crystal, symmetry, case, functional, calculated bandgap energy [eV], experiment
tetragonal SrCu2SiS4, "I-42m, #121", "(100) surface plane, 12.3 Å thick film", DFT-HSE06, 2.61, bulk SrCu2SiS4 (trigonal): band gap 3.04 eV
tetragonal Ge, "P4_2/mnm, #136", "(001) surface plane, film thickness: 10.0 Å, termination: H", DFT-HSE06, 2.01, -
tetragonal Hf3Si2 (hafnium silicide), "P4/mbm, #127", "(100) surface plane, 10.5 Å thick film", DFT-PBEsol, 0.00, -
ordered W0.5Mo0.5, -, "(111) surface slab, thickness ~7 Å, Nb replacing the outermost W atoms", DFT-HSE06, 0.00, -
CoVO4, Cmcm, -, HISS, 4.08, -
hexagonal SrZn2 intermetallic, "P6_3/mmc, #194", "(10-10) surface plane, 10.0 Å thick film", DFT-HSE06, 0.00, -
VGe3O8, Immm, -, DFT-HSE06, 3.10, -
orthorhombic Sr2PtZn intermetallic, "Amm2, #38", "(010) surface plane, 8.9 Å thick film", DFT-PBEsol, 0.00, -
Rb3NiO2, P42/mnm, -, DFT-r2SCAN, 0.75, -
orthorhombic NbCoGe (niobium cobalt germanide), "Pnma, #62", -, DFT-r2SCAN, 0.00, -
tetragonal SrCoSi (strontium cobalt silicide), "P4/nmm, #129", "(100) surface plane, 5.8 Å thick film", PBEsol+DMFT, 0.00, -
half-Heusler TiIrAs, -, -, HISS+SOC, 1.67, -
monoclinic Li3TaNb2Co3Al3, "Cc, #9", -, CAM-B3LYP, 2.89, -
orthorhombic FePd3Cu intermetallic, "Cmcm, #63", "(100) surface plane, 5.8 Å thick film", HISS, 0.00, -
trigonal Y3Sb2Te, "P-3m1, #164", "(11-20) surface plane, 8.6 Å thick film", DFT-HSE06, 0.00, -
trigonal Sn3As2S6, "P-3, #147", "(10-11) surface plane, 4.4 Å thick film", DFT-HSE06, 1.14, -
tetragonal CuInSn2 intermetallic, "P4/mmm, #123", "(110) surface plane, 11.3 Å thick film", HSEsol, 0.00, -
tetragonal Cs2MgI4 (cesium magnesium iodide), "I4/mmm, #139", "(100) surface plane, 14.5 Å thick film", DFT-HSE06, 3.29, -
orthorhombic TiVGe (titanium vanadium germanide), "Pnma, #62", "(001) surface plane, 4.0 Å thick film", DFT-PBEsol, 0.00, -
orthorhombic ordered Mg0.5Zn0.5O, "Pmmn, #59", "(100) surface plane, 6.0 Å thick film", DFT-HSE06, 2.48, "Mg0.5Zn0.5O (alloy): band gap 4.5 eV (film, metastable solid solution)"
monoclinic SrPb2Te3 (strontium lead telluride), "C2/m, #12", -, GLLB-SC, 2.27, -
orthorhombic In2S3 (indium sulfide), "Pbam, #55", "ultrathin sheet, 2L", HISS, 2.89, "bulk In2S3 (β, I41/amd): band gap 2.0 eV (direct)"
TiTaMoRh, F-43m, "(110) surface, 6.6 Å film", HSEsol+SOC, 0.00, -
trigonal Mg6Pt2Ag intermetallic, "P-3m1, #164", "(10-10) surface plane, 8.0 Å thick film", HSE12, 0.00, -
monoclinic LiTlHgTe2 (lithium thallium mercury telluride), "C2/m, #12", "(110) surface plane, 8.6 Å thick film", HISS, 2.03, -
trigonal MgPbSnS3 (magnesium lead tin sulfide), "P3m1, #156", "(11-20) surface plane, 7.9 Å thick film", HISS, 2.18, -
orthorhombic Sr3MgIn intermetallic, "Cmcm, #63", "(010) surface plane, 11.0 Å thick film", DFT-HSE06, 0.00, -
tetragonal Ti2Ag intermetallic, "I4/mmm, #139", "(101) surface plane, 11.3 Å thick film", HISS, 0.00, -
orthorhombic BaMgH4 (barium magnesium hydride), "Cmcm, #63", "(110) surface plane, 11.8 Å thick film", DFT-HSE06, 3.03, -
orthorhombic YNbN2O, "Pmc2_1, #26", "(010) surface plane, 18.5 Å thick film", HISS, 3.58, -
cubic AcSCl, "F-43m, #216", "(110) surface plane, 17.2 Å thick film", HISS, 4.57, -
monoclinic Ti4CuSi4 (titanium copper silicide), "C2/m, #12", -, DFT-r2SCAN, 0.00, -